Simulation summary

crystal; symmetry; method; density of states within about 0.2 eV of the Fermi energy [states/eV per atom]; mean magnitude of the group velocity on the Fermi surface [10⁵ m/s]
HfTe2; No. 164; PBE; 0.290; 5.094